Relaxed structures from a DFT study of the reaction O-H* + WF6 → O-WF5* + HF (first ligand exchange) on hydroxylated monoclinic ZrO2(-111), with 2.3 terminal OH, 2.3 bridging OH and 2.3 H2O per nm²

They can include metastable forms, forms that only their symmetry keeps from distorting, and reference structures, such as a clean host or a free molecule. Many lattices were held, and may come from another functional. Learned potentials proposed many of the starting structures, and made any amorphous part.

A slab (6 F, 24 H, 84 O, 1 W and 36 Zr atoms), relaxed in r2SCAN+rVV10 with the first 54 atoms held:
151
Lattice="11.9703 0 0 -4.9808 11.1149 0 0 0 27.5" pbc="T T F"
H 5.86 0.413 6.001
H 0.212 4.119 6
H 6.529 7.819 6
H 2.756 1.686 6.136
H 9.077 5.382 6.142
H 3.428 9.094 6.138
O 3.111 2.58 6.241
H 2.304 3.185 6.204
O -2.541 6.278 6.242
H 8.622 6.88 6.203
O 3.781 9.988 6.242
H 2.974 10.592 6.203
O 6.649 0.411 6.551
O 0.999 4.117 6.552
O 7.317 7.815 6.551
H 7.423 2.475 6.791
H 1.771 6.178 6.792
H -3.879 9.885 6.791
O 7.936 3.178 7.227
O 2.284 6.882 7.227
O -3.366 10.587 7.227
O 10.723 0.509 7.805
O 5.073 4.215 7.805
O -0.578 7.92 7.805
O 4.259 0.51 7.94
O -1.391 4.214 7.941
O 4.928 7.92 7.941
Zr 9.599 2.321 8.351
Zr 3.822 2.596 8.441
Zr 3.948 6.026 8.35
Zr -1.828 6.301 8.441
Zr -1.702 9.731 8.35
Zr 4.492 10.006 8.441
O 8.315 0.715 8.514
O 2.665 4.42 8.515
O -2.986 8.125 8.513
Zr 6.312 0.16 8.612
O 1.773 2 8.566
Zr 0.662 3.864 8.612
O 8.094 5.704 8.568
Zr 6.982 7.569 8.612
O 2.442 9.41 8.565
Zr 0.514 0.441 8.912
Zr 6.834 4.146 8.912
Zr 1.183 7.85 8.912
O 5.869 2.146 9.228
O 0.219 5.851 9.228
O 6.539 9.556 9.228
O -0.573 2.288 9.497
O 5.747 5.994 9.497
O 0.096 9.698 9.497
O 8.567 3.174 9.825
O 2.917 6.88 9.825
O -2.733 10.584 9.825
O 3.778 2.899 10.497
O -1.879 6.605 10.489
O 4.443 10.309 10.497
O 6.681 0.218 10.885
O 1.024 3.896 10.879
O 7.344 7.61 10.877
O 0.221 0.335 11.049
O 0.888 7.747 11.049
O 6.545 4.034 11.054
Zr 5.515 2.045 11.398
Zr -0.135 5.751 11.398
Zr 6.187 9.452 11.402
O 4.244 0.459 11.624
O 4.918 7.866 11.65
Zr -0.257 2.342 11.661
O -1.404 4.162 11.65
Zr 6.066 6.052 11.663
Zr 0.412 9.765 11.661
O 9.725 1.741 11.847
Zr 8.595 3.568 11.847
O 4.091 5.432 11.849
Zr 2.936 7.262 11.844
O -1.555 9.149 11.863
Zr -2.71 10.97 11.851
Zr 8.476 0.143 12.089
Zr 2.821 3.847 12.081
Zr -2.832 7.561 12.078
O 8.111 5.567 12.45
O 2.449 9.279 12.436
O 1.784 1.859 12.451
O 1.662 5.694 12.595
O -3.988 9.41 12.608
O 7.3 2.006 12.661
O 4.571 2.962 13.008
O -1.097 6.694 12.973
O 5.234 10.409 12.991
O -0.26 2.694 13.691
O 6.082 6.41 13.687
O 0.444 10.207 13.692
O 8.904 3.622 14.011
O 3.266 7.321 13.978
O -2.377 11.026 14.008
O 2.465 3.75 14.236
O -3.182 7.458 14.236
O 8.124 0.058 14.258
Zr 1.503 1.754 14.598
Zr 7.823 5.475 14.607
Zr 2.171 9.162 14.578
Zr 7.643 2.051 14.82
Zr 2.025 5.742 14.84
O 0.903 7.59 14.822
O 0.249 0.189 14.948
O 0.014 5.184 14.942
O 6.34 8.885 14.943
Zr -3.623 9.445 14.868
O 6.557 3.903 14.989
Zr -1.135 7.02 15.023
Zr 4.504 3.331 15.053
Zr 5.199 10.7 15.053
O 5.726 1.492 15.15
Zr -1.25 3.606 15.169
Zr 5.05 7.294 15.161
Zr -0.591 10.985 15.204
O 4.076 5.401 15.493
O -1.577 9.098 15.529
O 9.724 1.677 15.565
O 3.276 1.683 15.681
O -2.379 5.406 15.693
O 3.919 9.08 15.663
O 0.428 2.771 16.25
O 6.731 6.463 16.262
O 1.024 9.981 16.253
H 0.941 3.469 16.697
H 7.24 7.171 16.703
H 8.814 1.862 16.914
O 1.699 5.514 16.898
O -3.945 9.139 16.92
H 1.522 10.379 16.988
O 7.856 2.058 17.131
O -0.386 7.084 17.193
O 5.799 10.457 17.228
O 4.737 3.446 17.302
H 0.41 6.468 17.258
H -0.02 7.98 17.273
H 6.699 10.017 17.314
H 2.48 5.468 17.46
H -3.16 9.121 17.478
H 5.377 4.113 17.587
H 5.04 2.605 17.711
H 10.668 0.046 17.88
F 5.777 1.186 18.145
F 2.715 10.794 18.282
F 9.415 1.242 18.77
W 7.53 1.439 18.994
F 6.755 3.142 19.106
F 6.582 0.497 20.279
F 8.285 2.109 20.556

A slab (24 H, 84 O and 36 Zr atoms), relaxed in r2SCAN+rVV10 with the first 54 atoms held:
144
Lattice="11.9703 0 0 -4.9808 11.1149 0 0 0 27.5" pbc="T T F"
H 5.86 0.413 6.001
H 0.212 4.119 6
H 6.529 7.819 6
H 2.756 1.686 6.136
H 9.077 5.382 6.142
H 3.428 9.094 6.138
O 3.111 2.58 6.241
H 2.304 3.185 6.204
O -2.541 6.278 6.242
H 8.622 6.88 6.203
O 3.781 9.988 6.242
H 2.974 10.592 6.203
O 6.649 0.411 6.551
O 0.999 4.117 6.552
O 7.317 7.815 6.551
H 7.423 2.475 6.791
H 1.771 6.178 6.792
H -3.879 9.885 6.791
O 7.936 3.178 7.227
O 2.284 6.882 7.227
O -3.366 10.587 7.227
O 10.723 0.509 7.805
O 5.073 4.215 7.805
O -0.578 7.92 7.805
O 4.259 0.51 7.94
O -1.391 4.214 7.941
O 4.928 7.92 7.941
Zr 9.599 2.321 8.351
Zr 3.822 2.596 8.441
Zr 3.948 6.026 8.35
Zr -1.828 6.301 8.441
Zr -1.702 9.731 8.35
Zr 4.492 10.006 8.441
O 8.315 0.715 8.514
O 2.665 4.42 8.515
O -2.986 8.125 8.513
Zr 6.312 0.16 8.612
O 1.773 2 8.566
Zr 0.662 3.864 8.612
O 8.094 5.704 8.568
Zr 6.982 7.569 8.612
O 2.442 9.41 8.565
Zr 0.514 0.441 8.912
Zr 6.834 4.146 8.912
Zr 1.183 7.85 8.912
O 5.869 2.146 9.228
O 0.219 5.851 9.228
O 6.539 9.556 9.228
O -0.573 2.288 9.497
O 5.747 5.994 9.497
O 0.096 9.698 9.497
O 8.567 3.174 9.825
O 2.917 6.88 9.825
O -2.733 10.584 9.825
O 3.778 2.9 10.498
O -1.875 6.614 10.494
O 4.445 10.313 10.495
O 6.677 0.2 10.882
O 1.03 3.908 10.878
O 7.347 7.612 10.876
O 6.544 4.039 11.049
O 0.891 7.745 11.049
O 0.222 0.335 11.052
Zr 5.52 2.044 11.403
Zr -0.136 5.752 11.4
Zr 6.189 9.45 11.402
O -1.404 4.162 11.628
O 4.916 7.863 11.632
O 4.249 0.461 11.656
Zr -0.25 2.348 11.659
Zr 6.066 6.053 11.651
Zr 0.413 9.757 11.667
Zr 8.594 3.558 11.842
O 4.09 5.444 11.849
Zr 2.937 7.263 11.846
O -1.562 9.15 11.848
Zr -2.713 10.969 11.848
O 9.744 1.73 11.864
Zr 8.472 0.139 12.082
Zr 2.823 3.858 12.083
Zr -2.832 7.566 12.085
O 1.794 1.864 12.448
O 8.114 5.571 12.436
O 2.453 9.267 12.454
O 7.313 1.999 12.618
O 1.661 5.708 12.616
O -3.99 9.408 12.614
O 4.581 3.007 12.997
O -1.092 6.698 12.988
O 5.211 10.35 12.999
O -0.232 2.755 13.674
O 6.098 6.439 13.676
O 0.427 10.129 13.698
O 8.908 3.634 13.991
O 3.281 7.317 14.008
O -2.389 11.023 14.006
O 8.118 0.043 14.245
O 2.482 3.761 14.24
O -3.189 7.459 14.26
Zr 1.495 1.762 14.592
Zr 7.845 5.468 14.574
Zr 2.178 9.172 14.6
O 0.191 0.215 14.815
Zr 7.679 2.035 14.853
Zr 2.031 5.735 14.871
O 0.928 7.605 14.924
Zr -3.613 9.468 14.885
O 5.673 1.469 14.975
Zr 4.526 3.297 15.041
O 6.58 3.896 14.989
O 0.032 5.189 14.973
Zr -1.126 7.01 15.037
Zr 5.193 10.744 15.04
O 6.386 8.864 15.063
Zr -1.258 3.593 15.164
Zr 5.064 7.293 15.153
Zr -0.609 10.993 15.177
O 9.716 1.697 15.505
O -1.556 9.057 15.527
O 4.082 5.383 15.588
O 3.264 1.697 15.668
O -2.376 5.386 15.694
O 3.937 9.101 15.722
O 0.42 2.752 16.247
O 6.671 6.356 16.279
O 1.073 10.143 16.288
H 0.935 3.447 16.695
H 6.345 5.554 16.708
H 1.589 10.863 16.698
O 7.366 1.719 16.932
O 1.685 5.479 16.94
O -3.719 10.005 16.896
O -0.413 7.028 17.246
O 5.815 10.65 17.248
H 6.074 2.535 17.294
O 5.18 3.029 17.282
H 0.394 6.421 17.283
H -0.054 7.924 17.332
H 6.82 10.428 17.254
H 8.175 1.724 17.455
H 2.487 5.498 17.472
H -3.102 9.608 17.516
H 5.377 9.883 17.635
H 5.223 3.746 17.92

A slab (5 F, 23 H, 84 O, 1 W and 36 Zr atoms), relaxed in r2SCAN+rVV10 with the first 54 atoms held:
149
Lattice="11.9703 0 0 -4.9808 11.1149 0 0 0 27.5" pbc="T T F"
H 5.86 0.413 6.001
H 0.212 4.119 6
H 6.529 7.819 6
H 2.756 1.686 6.136
H 9.077 5.382 6.142
H 3.428 9.094 6.138
O 3.111 2.58 6.241
H 2.304 3.185 6.204
O -2.541 6.278 6.242
H 8.622 6.88 6.203
O 3.781 9.988 6.242
H 2.974 10.592 6.203
O 6.649 0.411 6.551
O 0.999 4.117 6.552
O 7.317 7.815 6.551
H 7.423 2.475 6.791
H 1.771 6.178 6.792
H -3.879 9.885 6.791
O 7.936 3.178 7.227
O 2.284 6.882 7.227
O -3.366 10.587 7.227
O 10.723 0.509 7.805
O 5.073 4.215 7.805
O -0.578 7.92 7.805
O 4.259 0.51 7.94
O -1.391 4.214 7.941
O 4.928 7.92 7.941
Zr 9.599 2.321 8.351
Zr 3.822 2.596 8.441
Zr 3.948 6.026 8.35
Zr -1.828 6.301 8.441
Zr -1.702 9.731 8.35
Zr 4.492 10.006 8.441
O 8.315 0.715 8.514
O 2.665 4.42 8.515
O -2.986 8.125 8.513
Zr 6.312 0.16 8.611
O 1.773 2 8.565
Zr 0.662 3.865 8.612
O 8.094 5.705 8.568
Zr 6.982 7.569 8.611
O 2.442 9.41 8.565
Zr 0.514 0.441 8.912
Zr 6.833 4.146 8.912
Zr 1.183 7.851 8.911
O 5.869 2.146 9.228
O 0.219 5.851 9.228
O 6.539 9.556 9.228
O -0.573 2.288 9.497
O 5.747 5.994 9.497
O 0.096 9.698 9.497
O 8.567 3.174 9.825
O 2.917 6.88 9.825
O -2.733 10.584 9.825
O 3.781 2.913 10.511
O -1.872 6.61 10.495
O 4.447 10.312 10.476
O 6.673 0.206 10.877
O 1.039 3.926 10.888
O 7.342 7.601 10.88
O 0.224 0.344 11.047
O 6.538 4.05 11.052
O 0.891 7.731 11.053
Zr 5.51 2.051 11.423
Zr -0.135 5.748 11.391
Zr 6.193 9.455 11.39
O 4.243 0.456 11.628
O -1.412 4.165 11.591
O 4.918 7.863 11.647
Zr -0.25 2.363 11.653
Zr 6.059 6.059 11.695
Zr 0.412 9.753 11.651
Zr 8.586 3.581 11.84
Zr 2.951 7.267 11.848
Zr -2.712 10.966 11.839
O 9.754 1.749 11.884
O 4.08 5.446 11.86
O -1.557 9.13 11.853
Zr 8.474 0.158 12.047
Zr 2.847 3.846 12.113
Zr -2.839 7.552 12.082
O 1.795 1.875 12.441
O 2.467 9.263 12.426
O 8.086 5.581 12.453
O 7.313 2.023 12.6
O -3.991 9.397 12.588
O 1.657 5.708 12.665
O 4.571 2.986 13.044
O -1.107 6.622 13.006
O 5.211 10.364 12.954
O -0.183 2.887 13.662
O 0.44 10.144 13.659
O 6.039 6.397 13.751
O 8.893 3.649 13.99
O 3.311 7.315 14.049
O -2.371 10.998 13.956
O 8.12 0.079 14.169
O -3.195 7.471 14.24
O 2.53 3.797 14.292
O 0.201 0.241 14.639
Zr 1.5 1.751 14.557
Zr 7.795 5.463 14.61
Zr 2.177 9.193 14.561
Zr 7.671 2.033 14.825
Zr 1.995 5.78 14.803
O 0.89 7.618 14.789
Zr -3.605 9.481 14.838
O 5.67 1.437 14.918
Zr -1.147 7.027 15.03
Zr 5.184 10.794 14.985
O 6.565 3.859 15.086
O 6.383 8.957 15.065
Zr 4.522 3.189 15.175
Zr -1.267 3.609 15.158
O 0.101 5.212 15.215
Zr -0.606 10.954 15.158
Zr 5.094 7.428 15.274
O 9.738 1.749 15.469
O -1.559 9.054 15.488
O 3.252 1.591 15.627
O 3.939 9.227 15.617
O -2.364 5.393 15.671
O 4.044 5.458 15.825
O 6.82 6.465 16.228
O 1.066 10.095 16.245
O 0.348 2.59 16.263
H 1.614 10.806 16.656
O 7.459 1.341 16.821
O -3.676 10.096 16.816
H 0.944 3.059 16.865
F 3.033 3.769 17.028
O 1.927 6.214 17.024
H 11.17 0.873 17.134
H 6.645 6.01 17.062
O 5.953 11.045 17.117
O -0.515 7.311 17.246
H 6.862 10.587 17.175
H 6.165 2.103 17.253
O 5.267 2.556 17.273
F 4.486 7.27 17.322
H -0.255 8.247 17.255
H 8.258 1.298 17.357
H 0.323 6.825 17.396
H -3.098 9.698 17.472
W 3.41 5.595 17.774
H 5.306 3.259 17.939
F 5.196 4.991 18.235
F 2.684 4.537 19.131
F 3.336 6.764 19.223

A slab (5 F, 23 H, 84 O, 1 W and 36 Zr atoms), relaxed in r2SCAN+rVV10 with the first 54 atoms held:
149
Lattice="11.9703 0 0 -4.9808 11.1149 0 0 0 27.5" pbc="T T F"
H 5.86 0.413 6.001
H 0.212 4.119 6
H 6.529 7.819 6
H 2.756 1.686 6.136
H 9.077 5.382 6.142
H 3.428 9.094 6.138
O 3.111 2.58 6.241
H 2.304 3.185 6.204
O -2.541 6.278 6.242
H 8.622 6.88 6.203
O 3.781 9.988 6.242
H 2.974 10.592 6.203
O 6.649 0.411 6.551
O 0.999 4.117 6.552
O 7.317 7.815 6.551
H 7.423 2.475 6.791
H 1.771 6.178 6.792
H -3.879 9.885 6.791
O 7.936 3.178 7.227
O 2.284 6.882 7.227
O -3.366 10.587 7.227
O 10.723 0.509 7.805
O 5.073 4.215 7.805
O -0.578 7.92 7.805
O 4.259 0.51 7.94
O -1.391 4.214 7.941
O 4.928 7.92 7.941
Zr 9.599 2.321 8.351
Zr 3.822 2.596 8.441
Zr 3.948 6.026 8.35
Zr -1.828 6.301 8.441
Zr -1.702 9.731 8.35
Zr 4.492 10.006 8.441
O 8.315 0.715 8.514
O 2.665 4.42 8.515
O -2.986 8.125 8.513
Zr 6.312 0.16 8.611
O 1.773 2 8.565
Zr 0.662 3.865 8.612
O 8.094 5.705 8.568
Zr 6.982 7.569 8.611
O 2.442 9.41 8.565
Zr 0.514 0.441 8.912
Zr 6.833 4.146 8.912
Zr 1.183 7.851 8.911
O 5.869 2.146 9.228
O 0.219 5.851 9.228
O 6.539 9.556 9.228
O -0.573 2.288 9.497
O 5.747 5.994 9.497
O 0.096 9.698 9.497
O 8.567 3.174 9.825
O 2.917 6.88 9.825
O -2.733 10.584 9.825
O 3.781 2.913 10.511
O -1.872 6.609 10.495
O 4.447 10.311 10.476
O 6.673 0.206 10.878
O 1.039 3.926 10.888
O 7.342 7.601 10.88
O 0.223 0.344 11.048
O 6.538 4.05 11.052
O 0.891 7.73 11.053
Zr 5.509 2.051 11.423
Zr -0.135 5.747 11.391
Zr 6.193 9.455 11.39
O 4.243 0.456 11.63
O -1.412 4.165 11.593
O 4.918 7.864 11.647
Zr -0.251 2.363 11.653
Zr 6.059 6.059 11.694
Zr 0.412 9.752 11.651
Zr 8.586 3.581 11.84
Zr 2.951 7.266 11.848
Zr -2.712 10.965 11.839
O 9.753 1.749 11.883
O 4.08 5.446 11.859
O -1.557 9.13 11.852
Zr 8.474 0.158 12.046
Zr 2.847 3.845 12.114
Zr -2.839 7.552 12.082
O 1.794 1.874 12.441
O 2.467 9.262 12.426
O 8.086 5.581 12.454
O 7.313 2.024 12.601
O -3.991 9.397 12.588
O 1.657 5.707 12.666
O 4.57 2.987 13.044
O -1.105 6.625 13.006
O 5.211 10.365 12.954
O -0.184 2.884 13.663
O 6.038 6.395 13.75
O 0.439 10.139 13.66
O 8.892 3.649 13.99
O 3.31 7.314 14.048
O -2.371 10.997 13.956
O 8.12 0.078 14.168
O -3.196 7.469 14.241
O 2.529 3.795 14.293
O 0.202 0.239 14.642
Zr 1.5 1.75 14.557
Zr 7.793 5.462 14.611
Zr 2.178 9.192 14.561
Zr 7.67 2.032 14.824
Zr 1.995 5.779 14.805
O 0.892 7.616 14.798
Zr -3.605 9.48 14.838
O 5.669 1.436 14.916
Zr -1.148 7.025 15.031
Zr 5.184 10.793 14.984
O 6.565 3.858 15.09
O 6.382 8.956 15.061
Zr 4.521 3.186 15.178
Zr -1.268 3.608 15.158
O 0.099 5.21 15.21
Zr -0.605 10.951 15.158
Zr 5.094 7.429 15.272
O 9.736 1.748 15.47
O -1.559 9.052 15.488
O 3.252 1.587 15.628
O 3.939 9.227 15.615
O -2.365 5.392 15.672
O 4.043 5.46 15.822
O 6.817 6.466 16.229
O 1.068 10.096 16.245
O 0.347 2.589 16.263
H 1.614 10.811 16.652
O 7.457 1.335 16.819
O -3.679 10.087 16.819
H 0.943 3.059 16.865
F 3.042 3.763 17.022
O 1.921 6.187 17.033
H 11.169 0.867 17.135
H 6.633 6.001 17.056
O 5.95 11.04 17.118
O -0.513 7.307 17.248
H 6.859 10.581 17.175
H 6.167 2.098 17.253
O 5.269 2.553 17.274
F 4.474 7.275 17.319
H -0.242 8.24 17.254
H 8.256 1.292 17.355
H 0.32 6.813 17.399
H -3.104 9.683 17.474
W 3.419 5.59 17.772
H 5.311 3.256 17.939
F 5.217 5.003 18.212
F 2.743 4.514 19.14
F 3.329 6.76 19.22

A slab (5 F, 23 H, 84 O, 1 W and 36 Zr atoms), relaxed in r2SCAN+rVV10 with the first 54 atoms held:
149
Lattice="11.9703 0 0 -4.9808 11.1149 0 0 0 27.5" pbc="T T F"
H 5.86 0.413 6.001
H 0.212 4.119 6
H 6.529 7.819 6
H 2.756 1.686 6.136
H 9.077 5.382 6.142
H 3.428 9.094 6.138
O 3.111 2.58 6.241
H 2.304 3.185 6.204
O -2.541 6.278 6.242
H 8.622 6.88 6.203
O 3.781 9.988 6.242
H 2.974 10.592 6.203
O 6.649 0.411 6.551
O 0.999 4.117 6.552
O 7.317 7.815 6.551
H 7.423 2.475 6.791
H 1.771 6.178 6.792
H -3.879 9.885 6.791
O 7.936 3.178 7.227
O 2.284 6.882 7.227
O -3.366 10.587 7.227
O 10.723 0.509 7.805
O 5.073 4.215 7.805
O -0.578 7.92 7.805
O 4.259 0.51 7.94
O -1.391 4.214 7.941
O 4.928 7.92 7.941
Zr 9.599 2.321 8.351
Zr 3.822 2.596 8.441
Zr 3.948 6.026 8.35
Zr -1.828 6.301 8.441
Zr -1.702 9.731 8.35
Zr 4.492 10.006 8.441
O 8.315 0.715 8.514
O 2.665 4.42 8.515
O -2.986 8.125 8.513
Zr 6.312 0.16 8.611
O 1.773 2 8.565
Zr 0.662 3.865 8.612
O 8.094 5.705 8.568
Zr 6.982 7.569 8.611
O 2.442 9.41 8.565
Zr 0.514 0.441 8.912
Zr 6.833 4.146 8.912
Zr 1.183 7.851 8.911
O 5.869 2.146 9.228
O 0.219 5.851 9.228
O 6.539 9.556 9.228
O -0.573 2.288 9.497
O 5.747 5.994 9.497
O 0.096 9.698 9.497
O 8.567 3.174 9.825
O 2.917 6.88 9.825
O -2.733 10.584 9.825
O 3.781 2.914 10.51
O -1.873 6.607 10.495
O 4.447 10.31 10.477
O 6.674 0.205 10.878
O 1.039 3.928 10.889
O 7.341 7.6 10.88
O 0.224 0.343 11.048
O 6.537 4.05 11.051
O 0.891 7.731 11.054
Zr 5.51 2.051 11.421
Zr -0.135 5.747 11.391
Zr 6.194 9.455 11.39
O 4.245 0.455 11.626
O -1.411 4.164 11.595
Zr -0.249 2.36 11.651
Zr 6.058 6.058 11.696
O 4.918 7.863 11.65
Zr 0.412 9.753 11.654
Zr 8.586 3.581 11.837
Zr -2.709 10.965 11.84
O 9.754 1.748 11.883
O 4.078 5.447 11.859
Zr 2.95 7.269 11.85
O -1.557 9.128 11.851
Zr 8.473 0.156 12.048
Zr 2.846 3.847 12.113
Zr -2.841 7.55 12.081
O 1.799 1.874 12.437
O 2.465 9.262 12.43
O 8.084 5.58 12.453
O 7.314 2.025 12.598
O -3.989 9.395 12.588
O 1.654 5.713 12.67
O 4.572 2.989 13.039
O -1.108 6.622 13.009
O 5.213 10.364 12.954
O -0.181 2.872 13.657
O 0.434 10.135 13.663
O 6.035 6.394 13.754
O 8.893 3.653 13.989
O -2.366 11.002 13.956
O 3.3 7.315 14.055
O 8.122 0.081 14.169
O -3.201 7.461 14.242
O 2.532 3.795 14.291
O 0.205 0.236 14.636
Zr 1.506 1.745 14.554
Zr 7.794 5.464 14.613
Zr 2.174 9.198 14.573
Zr 7.668 2.036 14.821
Zr 1.991 5.78 14.81
O 0.88 7.62 14.846
Zr -3.6 9.479 14.834
O 5.668 1.442 14.911
Zr -1.146 7.037 15.027
Zr 5.189 10.792 14.984
Zr -1.267 3.601 15.144
O 6.563 3.862 15.082
O 6.387 8.952 15.069
Zr 4.519 3.187 15.168
O 0.101 5.194 15.187
Zr -0.598 10.944 15.176
Zr 5.092 7.429 15.276
O 9.739 1.746 15.466
O -1.557 9.045 15.464
O 3.254 1.589 15.632
O 3.945 9.229 15.615
O -2.368 5.385 15.696
O 4.03 5.458 15.835
O 6.812 6.458 16.236
O 1.108 10.142 16.221
O 0.347 2.586 16.263
H 1.649 10.859 16.63
O 7.461 1.377 16.825
O -3.653 10.092 16.811
H 0.956 3.054 16.853
F 2.997 3.785 17.037
O 1.915 6.253 17.033
H 11.198 0.876 17.119
H 6.61 5.984 17.054
O 5.97 11.05 17.115
H 6.873 10.586 17.178
H 6.156 2.127 17.255
O 5.256 2.574 17.271
O -0.68 7.033 17.315
F 4.479 7.275 17.322
H 8.262 1.327 17.357
H 0.29 6.92 17.408
H -3.039 9.713 17.447
H -1.073 6.248 17.716
W 3.389 5.608 17.777
H 5.29 3.283 17.931
F 5.172 4.992 18.252
F 2.629 4.565 19.131
F 3.344 6.77 19.234

A slab (5 F, 23 H, 84 O, 1 W and 36 Zr atoms), relaxed in r2SCAN+rVV10 with the first 54 atoms held:
149
Lattice="11.9703 0 0 -4.9808 11.1149 0 0 0 27.5" pbc="T T F"
H 5.86 0.413 6.001
H 0.212 4.119 6
H 6.529 7.819 6
H 2.756 1.686 6.136
H 9.077 5.382 6.142
H 3.428 9.094 6.138
O 3.111 2.58 6.241
H 2.304 3.185 6.204
O -2.541 6.278 6.242
H 8.622 6.88 6.203
O 3.781 9.988 6.242
H 2.974 10.592 6.203
O 6.649 0.411 6.551
O 0.999 4.117 6.552
O 7.317 7.815 6.551
H 7.423 2.475 6.791
H 1.771 6.178 6.792
H -3.879 9.885 6.791
O 7.936 3.178 7.227
O 2.284 6.882 7.227
O -3.366 10.587 7.227
O 10.723 0.509 7.805
O 5.073 4.215 7.805
O -0.578 7.92 7.805
O 4.259 0.51 7.94
O -1.391 4.214 7.941
O 4.928 7.92 7.941
Zr 9.599 2.321 8.351
Zr 3.822 2.596 8.441
Zr 3.948 6.026 8.35
Zr -1.828 6.301 8.441
Zr -1.702 9.731 8.35
Zr 4.492 10.006 8.441
O 8.315 0.715 8.514
O 2.665 4.42 8.515
O -2.986 8.125 8.513
Zr 6.312 0.16 8.612
O 1.773 2 8.566
Zr 0.662 3.864 8.612
O 8.094 5.704 8.568
Zr 6.982 7.569 8.612
O 2.442 9.41 8.565
Zr 0.514 0.441 8.912
Zr 6.834 4.146 8.912
Zr 1.183 7.85 8.912
O 5.869 2.146 9.228
O 0.219 5.851 9.228
O 6.539 9.556 9.228
O -0.573 2.288 9.497
O 5.747 5.994 9.497
O 0.096 9.698 9.497
O 8.567 3.174 9.825
O 2.917 6.88 9.825
O -2.733 10.584 9.825
O 3.779 2.907 10.499
O -1.868 6.623 10.489
O 4.449 10.317 10.48
O 6.679 0.199 10.874
O 1.039 3.926 10.879
O 7.339 7.607 10.882
O 0.227 0.35 11.048
O 6.539 4.049 11.05
O 0.891 7.731 11.06
Zr 5.526 2.042 11.394
Zr -0.136 5.748 11.391
Zr 6.189 9.457 11.392
O 4.247 0.458 11.621
O -1.415 4.162 11.566
O 4.914 7.865 11.647
Zr -0.255 2.365 11.652
Zr 6.054 6.064 11.7
Zr 0.415 9.75 11.662
Zr 8.586 3.583 11.839
Zr -2.709 10.979 11.838
O 9.756 1.749 11.896
O 4.079 5.443 11.851
Zr 2.946 7.26 11.864
O -1.552 9.137 11.875
Zr 8.475 0.154 12.057
Zr 2.835 3.852 12.091
Zr -2.842 7.558 12.072
O 1.794 1.886 12.445
O 8.082 5.587 12.445
O 2.473 9.261 12.44
O 7.315 2.019 12.598
O -3.988 9.413 12.587
O 1.652 5.694 12.668
O 4.589 2.992 12.996
O -1.143 6.588 12.997
O 5.214 10.367 12.959
O -0.171 2.928 13.658
O 0.454 10.179 13.664
O 6.034 6.407 13.758
O 8.908 3.656 13.982
O -2.369 11.033 13.966
O 3.327 7.286 14.058
O 8.124 0.079 14.184
O -3.197 7.486 14.23
O 2.559 3.814 14.273
O 0.201 0.258 14.639
Zr 1.496 1.778 14.57
Zr 7.809 5.484 14.6
O 0.846 7.622 14.627
Zr 2.175 9.167 14.57
Zr 7.689 2.034 14.829
Zr 1.979 5.762 14.837
Zr -3.606 9.496 14.828
O 5.677 1.441 14.91
O 6.587 3.866 15.043
Zr -1.144 7.053 15.007
Zr 5.185 10.796 14.99
Zr 4.572 3.205 15.055
O 6.384 8.958 15.07
Zr -0.615 10.976 15.148
Zr -1.269 3.625 15.158
O 0.09 5.253 15.255
Zr 5.097 7.433 15.309
O 9.731 1.759 15.485
O -1.559 9.073 15.459
O 3.261 1.666 15.635
O 3.948 9.23 15.612
O -2.362 5.409 15.674
O 4.113 5.36 15.867
O 6.85 6.483 16.218
O 0.34 2.625 16.253
O 1.036 10.062 16.256
F 2.306 6.977 16.619
H 1.582 10.757 16.688
O 7.385 1.416 16.835
H 0.916 3.217 16.774
O -3.654 10.126 16.804
H 6.645 6.027 17.046
O 2.125 4.612 17.09
O 5.96 11.042 17.12
H 11.152 0.875 17.156
H 6.035 2.178 17.208
O 5.182 2.716 17.244
O -0.413 7.426 17.213
H 0.013 8.301 17.152
H 6.879 10.605 17.17
H 8.15 1.406 17.42
F 4.561 7.294 17.398
H 0.286 6.836 17.528
H -3.077 9.717 17.455
W 3.441 5.582 17.733
H 5.374 3.46 17.838
F 5.298 5.133 18.112
F 2.688 6.743 18.975
F 3.392 4.396 19.177
